DFT results

| Formula | Space group | Case | Method | Result |
|---|---|---|---|---|
| Ag3O | P-31m | neutral Ag vacancy, 24-atom cell, O-rich | DFT (r2SCAN) | formation energy 1.20 eV |
| Sn4Hg2Se3Te3 | Pm | - | GW (G0W0@r²SCAN) | theoretical energy gap 0.80 eV |
| Nb₂CoSi₂(010) surface | C2/m | thickness t = 5.5 Å | hybrid DFT (HSE06) | DOS within ~0.2 eV of E_F 0.542 states/eV per atom |
| MnCo₂Ge | P4/mmm | neutral Ge_Co center, 32 atoms per supercell | DFT (PBEsol) | DOS within ~0.4 eV of E_F 0.489 states/eV per atom; electron spin polarization in an energy window around E_F 3.24 %; net μ_spin per cell 40.01 μB; max. atomic spin moment m_s 3.004 μB |